First-principles data

| compound | space group | case | theory | remark | result |
|---|---|---|---|---|---|
| LaZn3Ge | Fmm2 | - | DFT-PBEsol | - | electronic density of states near the Fermi level (within about 0.4 eV) 0.281 states/eV per atom; G_VRH 54.55 GPa; Young's modulus E in the Hill approximation 134.7 GPa; Poisson's ratio νH in the Hill approximation 0.234; aggregate compressional wave velocity VP 4.660 km s⁻¹; polycrystalline transverse sound velocity 2.745 km s⁻¹ |
| ordered Hg₀.₅Zn₀.₅Se(100) surface | Pna2₁ | 7.2 Å slab | DFT-PBEsol | - | CBM depth below vacuum 4.46 eV |
| Ge3 Mg3 Pd2 Ru1 | P6̄2m | - | PET-OMat-S (machine-learned potential) | - | cell volume per atom 16.4 Å^3/atom |
| Ag2 Hg1 S3 Sn1 Te1(010) surface | Cm | 8.2 Å slab | DFT-r2SCAN | - | CBM depth below vacuum 4.45 eV |
| Cu1 Ge2 Sc2(010) surface | C2/m | 4.0 Å slab | DFT-PBEsol | - | electronic density of states near the Fermi level (within about 0.2 eV) 0.772 states/eV per atom |
| Eu1 Hg3(0001) surface | P6₃/mmc | 7.6 Å slab | DFT-r2SCAN | not the ground state | surface energy per unit area 0.58 J/m² |
| Au1 Co1 K2 O4(010) surface | Amm2 | 4.4 Å slab | DFT-HSE06 | - | magnetization M 0.25 Bohr magnetons per atom |
| C1 N3 Nb2 Ta2(112̄0) surface | P3̄m1 | 6.1 Å slab | TASK | - | electronic density of states near the Fermi level (within about 0.2 eV) 0.383 states/eV per atom |
| Ga1 O3 V1 | P6₃/mmc | indium substitutional on gallium, substitution level 1/8 | r2SCAN+rVV10 | - | total magnetic moment per cell 16 μB; maximum local spin moment 1.725 μB |
| In1 Ru2 Ta1(110) surface | P4/mmm | 6.7 Å slab | r2SCAN+rVV10 | - | E_vac − EF 4.72 eV |
| Ge4 Rh1 | P3₁21 | indium substitutional on germanium (site 1 of 3), substitution level 1/24 | DFT-HSE06 | - | electronic density of states near the Fermi level (within about 0.4 eV) 0.206 states/eV per atom |
| Cd1 Mg1 O4 Zn2 | Cmmm | nitrogen substitutional on oxygen (next to 2 Cd, 2 Mg and 2 Zn), substitution level 1/16 | AM05 | doubtful: it includes the strain energy of another functional's geometry | energy of substitution 4.73 eV |